First-principles data

Q: What does r2SCAN meta-GGA give for Zn(NH2)F (Pna21)?
A: The hydrostatic piezoelectric coefficient dh is 12.5 pC/N, the lowest principal piezoelectric d coefficient (E ∥ polar axis) is -7.5 pC/N, the maximum shear-mode piezoelectric charge coefficient is 22.7 pC/N and the highest piezoelectric coupling k² for thickness-shear vibration is 14.4 %.

Q: What does r2SCAN meta-GGA give for Ba2Zn5O7 (Cmc21)?
A: The hydrostatic piezoelectric coefficient dh is 2.0 pC/N, the lowest principal piezoelectric d coefficient (E ∥ polar axis) is -1.8 pC/N, the maximum shear-mode piezoelectric charge coefficient is 5.7 pC/N and the highest piezoelectric coupling k² for thickness-shear vibration is 1.0 %.